Computed values

* elemental silicon (Si) (space group #227), ordered alloy with Se on 1 of 16 Si sites, neutral Si15Se cell of symmetry F-43m, in tension along [111], other stresses relaxed: r2SCAN (remark: on a k-mesh that may miss the band edges) calculated band gap (from the highest filled to the lowest empty level, so zero if the guest adds carriers, at 0% tensile strain) 0.00 eV, calculated band gap (from the highest filled to the lowest empty level, so zero if the guest adds carriers, at 1% tensile strain) 0.00 eV, calculated band gap (from the highest filled to the lowest empty level, so zero if the guest adds carriers, at 2.5% tensile strain) 0.00 eV, calculated band gap (from the highest filled to the lowest empty level, so zero if the guest adds carriers, at 3.1% tensile strain) 0.00 eV, calculated band gap (from the highest filled to the lowest empty level, so zero if the guest adds carriers, at 3.8% tensile strain) 0.00 eV, calculated band gap (from the highest filled to the lowest empty level, so zero if the guest adds carriers, at 4.1% tensile strain) 0.00 eV
* Σ29 (423)[11-2] symmetric tilt grain boundary in diamond-cubic Ge: HSE06 (remark: from thin grains and few k-points, so it can be tenths of an eV off; a lower structure may exist; may depend on the cell's size) calculated band gap 0.44 eV, highest occupied level relative to the bulk valence band maximum -0.12 eV, lowest empty level relative to the bulk conduction band minimum -0.39 eV
* the Σ33 (441)[1-10] symmetric tilt grain boundary in rock-salt MgO: PBEsol (remark: from thin grains and few k-points, so it can be tenths of an eV off) calculated band gap 2.64 eV
* aluminium nitride (AlN) (space group #186), ordered alloy with C on 1 of 8 N sites, wurtzite structure, neutral Al8N7C cell of symmetry Cm, in shear on (10-10) along [-12-10], other stresses relaxed: HSE06 on r2SCAN geometries (remark: the cell distorts with no load, and only one orientation of that was followed; on a coarse k-mesh that may miss the band edges) band gap (from the highest filled to the lowest empty level, so zero if the guest adds carriers, at r2SCAN's highest stress) 0.54 eV
* [001]-axis Σ17 (410) STGB in C (A4, diamond structure): HSE06 (remark: from thin grains and few k-points, so it can be tenths of an eV off) calculated band gap 4.89 eV, highest occupied level relative to the bulk valence band maximum -0.41 eV, lowest empty level relative to the bulk conduction band minimum -0.84 eV
* HfO2 (space group P21/c), baddeleyite structure, axes a < b < c, β = 100°, in shear on (011) along [100], other stresses relaxed: HSE06 on r2SCAN geometries (remark: on a coarse k-mesh that may miss the band edges) band gap (at r2SCAN's highest stress) 5.72 eV
* trisilicon tetranitride (Si₃N₄) (space group #176), β-Si3N4-type structure, in shear on (0001) along [-12-10], other stresses relaxed: HSE06 on r2SCAN geometries (remark: on a coarse k-mesh that may miss the band edges) band gap (at r2SCAN's highest stress) 4.36 eV
* gallium mononitride (GaN) (space group #186), ordered alloy with Sc on 1 of 6 Ga sites, wurtzite structure, neutral Ga5ScN6 cell of symmetry P31m, in tension along [0001], other stresses relaxed: r2SCAN (remark: on a coarse k-mesh that may miss the band edges) band gap (from the highest filled to the lowest empty level, so zero if the guest adds carriers, at r2SCAN's highest stress) 1.53 eV
* carborundum (SiC) (space group #186), 4H polytype, in biaxial tension in (0001), equal strains in the plane, free along its normal: r2SCAN (remark: on a coarse k-mesh that may miss the band edges) band gap (at r2SCAN's highest stress) 0.59 eV